Computed values

crystal & space group & system & functional & remark & result \\
\hline
ordered Al$_{0.5}$In$_{0.5}$N & P4/mmm & - & PET-MAD-S 1.6 (machine-learned potential) & - & bulk modulus 223 GPa \\
S$_{4}$WZr & P$\bar{6}$m2 & - & r2SCAN meta-GGA & doubtful: the k-mesh, or the interpolation on it, may be too coarse & density of states within about 0.2 eV of the Fermi level 0.159 states/eV per atom \\
Cd$_{2}$PbS$_{3}$ & Cc & uniaxial ε_[010] = -3.6%, ε$_{⊥}$ = 0 & GGA-PBEsol & - & mean distance to the nearest neighbour 2.528 Å; shortest distance from Cd to its first shell of neighbours 2.485 Å; longest distance from Cd to its first shell of neighbours 2.513 Å \\
AlB$_{5}$N$_{6}$ & Amm2 & at a pressure of 4.5 GPa & GFN1-xTB (tight binding) & - & volume 8.9 Å³ per atom \\